Compound  Space group  Case  Functional  Remark  Result
indium interstitial in amorphous Ta2O5  -  net charge +1, Fermi energy at midgap, cell average over ground-state sites  PBEsol on r2SCAN geometries  not checked against measurements; a learned potential made the glass  E_sol (ref. bulk In) -0.39 eV; solution energy relative to an isolated In atom -3.12 eV
layered hexagonal GaN alloyed with La (25% of the cation sublattice), flat layers imposed  -  fully relaxed, single Ga36La12N48 SQS  DFT (LDA)  not checked against measurements  unit-cell edge length a 3.503 Å; unit-cell dimension along the c axis 4.961 Å
reaction CuCl(NH2)(g) + e⁻ → CuCl⁺(g) + NH2(g) + 2e⁻  -  -  ωB97M-V//ωB97X-D3(BJ)  not checked against measurements; the double hybrid and the other functionals disagree  E_th (thermochemical, 0 K) 12.32 eV
[VO2(O2)(OH)]²⁻(aq)  -  roughly trigonal bipyramidal, singlet, ligand bound by 2 O; ligand, in any protonation state: peroxide  B3LYP-D4/C-PCM with no outer waters  -  highest harmonic vibrational frequency 3812 cm-1
gaseous Hf(MeCp)2(OMe)  -  name: methoxobis(methylcyclopentadienyl)hafnium  binary-encounter-Bethe (BEB) theory on Hartree-Fock orbitals with an ωB97M-V threshold  not checked against measurements; Hartree-Fock's electronic state may differ from DFT's  electron-impact total ionization cross section (TICS) at 50 eV 34.1 Å²; electron-impact total ionization cross section (TICS) at 70 eV 36.0 Å²; electron-impact total ionization cross section (TICS) at 100 eV 35.0 Å²; electron-impact total ionization cross section (TICS) at 200 eV 27.7 Å²; electron-impact total ionization cross section (TICS) at 500 eV 16.2 Å²; electron-impact total ionization cross section (TICS) at 1000 eV 9.85 Å²
an isolated pair of neutral V and Kr atoms  -  lowest electronic state found, the interaction energy over the bare nuclei's repulsion  scalar-relativistic r2SCAN  not checked against measurements; r2SCAN's free V atom has a configuration that isn't the lowest in CCSD(T)  Coulomb screening function at an internuclear distance of 1.5 Å 0.00222; Coulomb screening function at an internuclear distance of 1.6 Å 0.00161; Coulomb screening function at an internuclear distance of 1.8 Å 0.000808; Coulomb screening function at an internuclear distance of 2 Å 0.000385; Coulomb screening function at an internuclear distance of 2.2 Å 0.000172; Coulomb screening function at an internuclear distance of 2.4 Å 7.16e-05
InGaZnO4 (amorphous, low density, 5.53 g/cm³)  -  O atom (neighbours Ga at 1.91 Å (which has 5 O), In at 2.22 Å (5 O), In at 2.24 Å (5 O), In at 2.26 Å (5 O); 2.45 Å from the defect) at an O vacancy holding one H (charge +1; as H on metal; the missing O was bonded to 3 In and 1 Ga; nearest metals Ga at 1.9 Å, In at 2.5 Å, In at 2.5 Å, In at 2.6 Å and Ga at 3.3 Å)  r2SCAN ΔSCF  not checked against measurements; a learned potential made the glass; without the cell's charged background, about 0.2 eV higher per unit of positive charge  core-electron binding energy shift ΔCEBE of O 1s from the O mean in the defect-free film 0.39 eV
Si  -  Cd substitutional, charge -1, spin 1/2, about Cs symmetry, nucleus: Si with 4 Si at 2.36 Å, 5.84 Å from the atom with the most spin, mean of 2 alike  PBEsol on HSE06 geometries  sensitive to the k-mesh; the isotropic part lacks core polarization  isotropic hyperfine constant a(²⁹Si) -8.26 MHz; A_dip(²⁹Si) (A∥ = A_iso + 2A_dip) -1.90 MHz
F on O's site in amorphous Ga2O3  -  at an O site originally bonded to Ga at 1.82 Å, Ga at 1.87 Å, Ga at 2.16 Å  DFT-r2SCAN  a learned potential made the glass; not checked against measurements; one site in one model  reaction energy for filling the oxygen vacancy with ½F2 (charge state 0 → +1, Fermi level at the CBM, negative if favorable) -4.10 eV; reaction energy for filling the oxygen vacancy with ½F2 (charge state +2 → +1, Fermi level at the CBM, negative if favorable) -4.97 eV
O vacancy with one extra Cl atom near the interface between (001)-oriented bixbyite In2O3 and an amorphous Al2O3 overlayer  -  at a depth of 5.2 Å in amorphous Al2O3 from interface 1  HISS  one site in one model; shallow levels aren't counted  charge state stable throughout the bixbyite In2O3 bandgap 1 e
step in which adsorbed Ir(CH2CHCH2)(CO)3 and adsorbed H react to give adsorbed Ir(CO)3 and adsorbed CH3CHCH2 on Ir(211)  -  -  optB88-vdW//rev-vdW-DF2  the same calculation in rev-vdW-DF2 missed its lab check; a lower minimum lies just before the saddle; only an estimate, as no saddle converged  activation energy relative to the separately adsorbed reactants 0.53 eV
Si2CN4  Aea2  interstitial B  DFT-r2SCAN  -  d_NN(B–N) at q = +3 1.45 Å; d_NN(B–N) at q = +1 1.33 Å; d_NN(B–N) at q = 0 1.35 Å; d_NN(B–N) at q = -1 1.48 Å; d_NN(B–N) at q = -2 1.49 Å; d_NN(B–C) at q = -3 1.57 Å